{"formula": "(110) surface of molybdenum with a 2×1 superstructure of oxygen in threefold hollows at half-monolayer coverage", "case": "Si atom (in SiH2; bonded to 2 H, and to 2 O of the surface) of reacted SiH2I2 (split into SiH2 (on O) and 2 × I (on Mo)), coverage 0.89 per nm²", "xc": "r2SCAN ΔSCF on r2SCAN+rVV10 geometries", "remark": "not checked against measurements; other products may be lower", "Si 2p3/2 core-level shift relative to Si bonded to 2 H and 2 I in gas-phase SiH2I2 after adding the work function of the adsorbate-free surface [eV]": -1.04, "initial-state Si 2p3/2 binding-energy shift vs. Si bound to 2 H and 2 I in SiH2I2(g), with the adsorbate-free surface's work function added [eV]": 0.53, "final-state (screening) part of the Si 2p3/2 shift (relative to Si bonded to 2 H and 2 I in gaseous SiH2I2, after adding the adsorbate-free surface's work function) [eV]": -1.57}
{"formula": "amorphous TiO2 with 4.1 OH per nm², carrying the product of O-H* + MoF6 → O-MoF5* + HF (with that O pulled off the surface in the product's settled form)", "case": "reaction MoOF5* + H2 → MoHOF4* + HF, 1.46 nm² cell, gas at 10 Pa", "xc": "transition-state theory on optB88-vdW//r2SCAN+rVV10", "remark": "not checked against measurements; one patch of a glass that a learned potential made; the precursor's own reaction is doubtful; the reference surface relaxed to a lower form; the surface rearranged as it relaxed", "log kb (base 10, backward reaction, s⁻¹) at 250 °C": 9.4, "Ea for desorption of the gaseous product (Arrhenius, 250 °C) [eV]": 0.39, "log10 k_des (k_des in s⁻¹) for the gaseous product at 250 °C": 12.2, "log10 of the reactive sticking probability at 250 °C": -17.7}
{"formula": "amorphous In-Ga-Zn oxide (In:Ga:Zn = 2:1:1)", "case": "O atom (bonded to 2 In and 1 Ga at 1.90 to 2.11 Å), defect-free, quenched sample 5", "xc": "HSE06 on r2SCAN geometries", "remark": "such values missed their lab check; a learned potential made the glass", "¹⁷O C_Q [MHz]": 4.94}
{"formula": "gaseous RuHCl", "case": "name: chlorohydridoruthenium", "xc": "PBE0-D3(BJ)//ωB97X-D3(BJ)", "remark": "not checked against measurements; a ground state's spin is unsure", "IP_vert [eV]": 9.71, "adiabatic ionization energy [eV]": 8.44, "electron affinity at the fixed neutral geometry [eV]": 2.03, "electron affinity E(optimized neutral) − E(optimized anion) [eV]": 2.10}
{"formula": "4H-CSi", "case": "Y dopant on a Si site (Y_{Si}), on the 2a site with 4 C neighbours at a mean 1.88 Å", "xc": "HSE06", "remark": "not checked against measurements", "zero-phonon line for electron capture in charge state 0 [eV]": 2.34, "Franck–Condon relaxation energy on electron trapping by the 0 charge state [eV]": 0.51, "average phonon energy for electron capture in charge state 0 [meV]": 77, "lower-bound estimate of the Huang–Rhys parameter S for electron trapping in charge state 0": 6.6, "classical NMP barrier (e⁻ capture, initial charge state 0) [eV]": 1.66, "luminescence band maximum for radiative capture of an electron by the defect with charge 0 [eV]": 1.84}
{"formula": "amorphous InGaZnO4 of low density (5.53 g/cm³)", "case": "Ga atom (neighbours O at 1.83, 1.84, 1.86 and 1.90 Å; nearest metal Zn at 3.02 Å; 4.4 Å from the defect) at an O vacancy (charge +1; the missing O was bonded to 2 Ga and 2 Zn; nearest metals Zn at 1.8 Å, Ga at 2.1 Å, Ga at 2.4 Å, Zn at 2.6 Å and Ga at 3.1 Å)", "xc": "r2SCAN", "remark": "not checked against measurements; a learned potential made the glass; this method's Ga and In couplings were 30 to 70% too small in two measured radicals; the isotropic part lacks core polarization; this form is never the stable one in HSE06", "isotropic ⁶⁹Ga hyperfine interaction A_iso [MHz]": 34.8, "⁶⁹Ga hyperfine tensor principal component with the smallest absolute value [MHz]": 31.7, "intermediate-magnitude ⁶⁹Ga A-tensor principal component [MHz]": 31.9, "largest-magnitude ⁶⁹Ga A-tensor principal component [MHz]": 40.7}
{"formula": "H/Si(100)-(2×1) at 1 ML coverage (one H on each dimerized Si)", "case": "band of the antisymmetric deformation of CH3 bonded to N (the higher in wavenumber of 2 such; one mode per cell) at the reacting site after the step Si-H* + Hf(NEtMe)4 → Si-NEtMe* + HfH(NEtMe)3, 1.2 nm² cell", "xc": "PBEsol", "remark": "the product may have lower forms", "harmonic normal-mode frequency [cm⁻¹]": 1434}
{"formula": "CHCC* on ScSi(010) (Sc/Si termination, cell with c < a < b)", "xc": "r2SCAN+rVV10//rev-vdW-DF2", "remark": "the same calculation in rev-vdW-DF2 missed its lab check; the program warned about an electronic state", "formation energy ΔEf with respect to gaseous CH4 and H2 [eV]": 4.70}
{"formula": "gas-phase reaction Ta(NEt)Et3 → Ta(NEt)HEt2 + C2H4", "xc": "transition-state theory on ωB97M-V", "remark": "not checked against measurements; the saddle lies below the separated products", "log10 of the high-pressure-limit rate constant in s⁻¹ at 200 °C": -1.2, "log10 of the high-pressure-limit rate constant in s⁻¹ at 300 °C": 1.1, "log10 of the high-pressure-limit rate constant in s⁻¹ at 400 °C": 2.7}
{"formula": "layered hexagonal (held flat) GaN with In on 33.3% of the cation sites", "case": "clamped to the wurtzite phase's (0001) plane at +3% biaxial strain, one quasi-random Ga32In16N48 cell", "xc": "r2SCAN+rVV10", "mean Bader charge on Ga atoms [e]": 1.68, "mean Bader charge on In atoms [e]": 1.63, "mean Bader charge on N atoms [e]": -1.66}
{"formula": "Rh(110) with one Rh atom 1.2 Å below the surface replaced by Al", "xc": "RPBE on rescaled rev-vdW-DF2 geometries", "remark": "the same calculation in rev-vdW-DF2 missed its lab check on pure metals", "substitutional formation energy E_form (Al supplied by solid aluminum, Rh removed to solid rhodium) [eV]": -2.08}
{"formula": "Si vacancy near the interface of coherently strained Si0.5Ge0.5 on a Si(001) substrate", "case": "7.7 Å into the Si0.5Ge0.5 from interface 1, at a site bonded to 2 Ge + 2 Si", "xc": "TASK", "remark": "one site in one model; shallow levels aren't counted", "most stable defect charge state with the Fermi energy at the valence-band maximum of Si0.5Ge0.5 [e]": 0.00, "stable charge q at the Si0.5Ge0.5 conduction-band edge Fermi level position [e]": -2}
{"formula": "cluster of 2 Ni atoms on the bare AlN(10-10) surface", "case": "lowest form found, unreacted with the surface", "xc": "rev-vdW-DF2", "remark": "the same calculation in r2SCAN+rVV10 missed its lab check", "Eb/n relative to isolated adatoms (positive = attractive) [eV]": 0.64, "E_detach (one atom to an isolated adatom) [eV]": 1.29, "excess energy per atom relative to the bulk metal [eV]": 1.37}
{"formula": "gas-phase reaction Si(CH3)2(N(CH3)2)2 + Si(OH)(OSiH3)3 → Si(CH3)2(N(CH3)2)(OSi(OSiH3)3) + HN(CH3)2", "case": "second reactant: a molecular model of a lone silanol; surface modeled: silica", "xc": "transition-state theory with Eckart tunneling on PBE0-D3(BJ)//ωB97X-D3(BJ)", "remark": "not checked against measurements; part of the path wasn't followed, so the barrier may be higher", "base-10 logarithm of the limiting high-pressure rate constant k∞ in cm³ molecule⁻¹ s⁻¹ at 100 °C": -22.1, "base-10 logarithm of the limiting high-pressure rate constant k∞ in cm³ molecule⁻¹ s⁻¹ at 200 °C": -21.3, "base-10 logarithm of the limiting high-pressure rate constant k∞ in cm³ molecule⁻¹ s⁻¹ at 300 °C": -20.8, "base-10 logarithm of the limiting high-pressure rate constant k∞ in cm³ molecule⁻¹ s⁻¹ at 400 °C": -20.4}
{"formula": "hcp Cs", "case": "r2SCAN structure", "xc": "HSE06 + Boltzmann transport with a constant mean free path", "remark": "not checked against measurements", "transverse ordinary magnetoresistance Δρ/ρ0 (three-axis mean, B × mean free path = 100 T·nm) [%]": 0.19, "transverse ordinary magnetoresistance Δρ/ρ0 (three-axis mean, B × mean free path = 1000 T·nm) [%]": 3.3, "orbital Δρ/ρ (B ∥ I, three-axis average, Bℓ = 100 T nm) [%]": 0.074, "orbital Δρ/ρ (B ∥ I, three-axis average, Bℓ = 1000 T nm) [%]": 1.2}
{"formula": "reaction Ru(CF3C(O)CC(CF3)O)(hfac)* → Ru(hfac)* + CF3C(O)CC(CF3)O* on Ru(0001)", "case": "hfac: hexafluoroacetylacetonate", "xc": "optB88-vdW//rev-vdW-DF2", "remark": "this method puts whole depositions too far uphill", "reaction energy at infinite separation of the adsorbed species [eV]": 0.34}
{"formula": "Al adatom on Al/Sc-terminated C15 Al2Sc(110)", "case": "ideal cut, lowest-energy termination", "xc": "r2SCAN + transition-state theory with r2SCAN vibrations", "remark": "this method missed its lab check on pure metals' adatoms; uses lower magnetic states in which it wasn't relaxed; this ideal face wouldn't be stable in equilibrium", "log10 of the defect diffusion coefficient along [-110] in cm²/s at 300 °C": -17.1}
{"formula": "CH2CHC* dissociation to CHCHC* + H* over the Ru/Si-terminated CsCl-type RuSi(110) slab", "xc": "r2SCAN+rVV10//rev-vdW-DF2", "remark": "the same calculation in rev-vdW-DF2 missed its lab check", "activation energy from the adsorbed reactant [eV]": 1.48}
{"formula": "substitutional N on the O site plus added F near the a-SiO2/a-InGaZnO4 heterointerface (interface model 2)", "case": "6.4 Å into the amorphous InGaZnO4 from interface 1", "xc": "HSE06", "remark": "one site in one model; a metastable level; the glass itself may hold the carrier; includes a wider rearrangement of the stack; an unsure charge correction; this method missed its lab check", "(+3/+2) charge transition level above the VBM of amorphous InGaZnO4 [eV]": 2.22}
{"formula": "precursor complex in the gas-phase ligand metathesis of SnCl2 with AlH3 giving SnHCl and AlH2Cl", "case": "singlet", "xc": "PW6B95-D3(BJ)//ωB97X-D3(BJ)", "remark": "not checked against measurements", "relative enthalpy ΔH at 298 K (isolated reactants taken as zero) [kJ/mol]": -21.6}
{"formula": "self-trapped holes (a peroxide at charge +2) in amorphous In-Ga-Zn oxide (In:Ga:Zn = 4:2:3)", "case": "on atoms within a few Å of an O site at the top of the valence band, originally bonded to Zn at 1.91 Å, In at 2.11 Å, In at 2.12 Å", "xc": "HSE06", "remark": "a learned potential made the glass; not checked against measurements, and a related check on crystals missed; a single hole may be bound too weakly; one site in one model", "charge-state transition level (+2/+1) under the CBM [eV]": 1.41, "charge-state transition level (+1/0) under the CBM [eV]": 1.56, "charge-state transition level (+2/+1) referenced to the VBM [eV]": 0.79, "charge-state transition level (+1/0) referenced to the VBM [eV]": 0.64}
{"formula": "OZn", "case": "N-N pair (N_{O}–N_{O}), charge +1, spin 1/2, about C1 symmetry, nucleus: O with 4 Zn at 1.92 to 1.98 Å, 3.82 Å from the atom with the most spin", "xc": "HSE06", "remark": "this charge is never the stable one", "¹⁷O principal hyperfine coupling constant (smallest in magnitude) [MHz]": -12.6, "¹⁷O HFC principal value Aii (second largest in magnitude) [MHz]": -12.6, "¹⁷O HFC principal value Aii (greatest in magnitude) [MHz]": -20.6, "core-polarisation term of the isotropic ¹⁷O HFCC [MHz]": 1.91}
{"formula": "the gas-phase dissociation SiCl(OMe)2 → SiCl(OMe) + OCH3", "xc": "B2GP-PLYP-D3(BJ)//ωB97X-D3(BJ)", "remark": "not checked against measurements", "bond dissociation energy D_0 [eV]": 2.91}
{"formula": "gas-phase reaction TaHI4 → TaI3 + HI", "xc": "ωB97M-V", "remark": "not checked against measurements; spin-contaminated; the products need a change of spin", "single-step enthalpy barrier at 298 K [kJ/mol]": 214.5, "GTS − G_reactants at 298 K and 1 bar, single step [kJ/mol]": 211, "GTS − G_reactants at 500 K and 1 bar, single step [kJ/mol]": 209, "GTS − G_reactants at 700 K and 1 bar, single step [kJ/mol]": 208, "ΔS‡ (298 K, 1 bar), one step [J/(mol K)]": 12}
{"formula": "Ti2N", "sg": "P42/mnm", "case": "Ni migration by the vacancy mechanism, on Ti's site, paired with a vacancy of Ti", "xc": "r2SCAN", "remark": "this method missed its lab check", "activation energy of diffusion at a fixed vacancy concentration [eV]": 1.84}
{"formula": "β-Si3N4(0001) with 6.0 NH2 and 6.0 NH per nm²", "case": "gain peak (mostly the N-H stretch of hydrogen-bonded NH bonded to two Si) in the infrared difference spectrum (after less before, reacting groups only, field normal to the surface, 20 cm-1 line width) of the step N-H* + SiMe3Cl → N-SiMe3* + HCl, 1.5 nm² cell", "xc": "r2SCAN+rVV10", "remark": "not checked against measurements; the product may have lower forms", "IR intensity increase ΔI per cell, as one line of the same peak height [km/mol]": 57}
{"formula": "SiF2CH3* → CH3* + SiF2* on the Si-terminated C49-TiSi2(021) surface (a < c < b)", "xc": "harmonic transition-state theory on rev-vdW-DF2", "remark": "this method missed its lab check on barriers", "log10(kf/s⁻¹) at 200 °C": -0.1, "log10(kf/s⁻¹) at 300 °C": 2.0, "log10(kf/s⁻¹) at 400 °C": 3.6, "log10(k_rev/s⁻¹) at 300 °C, per site at unit coverages": 1.0}
{"formula": "monoclinic (P21/c) Hf0.5Zr0.5O2 with W on 6.25% of the cation sites and compensating vacancies on 3.12% of the cation sites", "case": "stress-free, one quasi-random Zr15Hf14W2O64 cell", "xc": "LDA", "remark": "not checked against measurements", "one third of the trace of the optical dielectric tensor": 5.28}
{"formula": "(111) intrinsic stacking fault in a zinc-blende Al0.25In0.75As random alloy", "case": "without segregation", "xc": "r2SCAN", "remark": "this method missed its lab check", "specific fault energy [mJ/m²]": 26.3}
{"formula": "amorphous In-Ga-Zn oxide (In:Ga:Zn = 1:2:1)", "case": "O atom (neighbours Ga at 1.86 Å (which has 5 O), In at 2.08 Å (5 O), In at 2.08 Å (5 O)), defect-free, quenched sample 2, 1 eV broadening, energy scale calibrated to ZnO's measured peak", "xc": "r2SCAN with a full core hole", "remark": "such values missed their lab check; a learned potential made the glass", "E_onset (O K-edge, σ = 0.25 Mb) [eV]": 531.08, "centre of gravity of the oxygen K-edge X-ray absorption spectrum over 528–548 eV [eV]": 538.84, "E_peak (O K-edge XAS, peak 1 of 4) [eV]": 532.2, "O K-edge NEXAFS peak energy (2nd peak out of 4) [eV]": 535.5, "oxygen K-edge NEXAFS peak position (3rd peak out of 4) [eV]": 537.8, "location of the 4th of 4 maxima in the O K-edge absorption cross-section [eV]": 546.5}
{"formula": "amorphous phase of In-Ga-Zn-O with 3:1:1 cation stoichiometry", "case": "Ga atom (bonded to 4 O at 1.80 to 1.86 Å), defect-free, quenched sample 1", "xc": "HSE06 on r2SCAN geometries", "remark": "such values missed their lab check; a learned potential made the glass", "⁷¹Ga QCC (C_Q) [MHz]": -14.9}
{"formula": "intermediate minimum on the reaction profile for Si–O scission by H2PO4⁻ in the water-solvated SiO2 model cluster Si(OSiH3)2F-OSiH3", "case": "3 further explicit waters, etchant at 1 mol/L, associative path; at this point: adduct", "xc": "ωB97M-V/SMD//B3LYP-D4", "Si–O(leaving group) Wiberg bond index": 0.65, "IAO atomic charge at the Si centre [e]": 1.90, "net atomic charge of the leaving O from IAO population analysis [e]": -0.99}